Simulation summary

| crystal | theory | density [g/cm^3] | mean nearest-neighbor separation [Å] | unit-cell parameter a [Å] | mean Cu-site bond distance (CN = 12) [Å] | measured |
|---|---|---|---|---|---|---|
| face-centered cubic copper | DFT (LDA) | 9.702 | 2.487 | 3.517 | 2.487 | density 8.96 g/cm³ (cubic, 298 K), a = 3.61 Å (fcc, 298 K) |